First-principles data

SnMg4 [Imma] was studied in r2SCAN, where its electrons per atom (filled shells, Sn 5s) equals 1.8, its band centre from the Fermi level (filled shells, Sn 5s) equals -7.61 eV, its electrons per atom (filled shells, Sn 5p) equals 4.2 and its band centre from the Fermi level (filled shells, Sn 5p) equals -2.98 eV.